compound; symmetry; method; calculated Eg [eV]; measured
orthorhombic Ta2O5; Pmm2; HSE06@PBE; 3.8; Ta2O5 (phase not stated): band gap 3.85 eV (crystalline)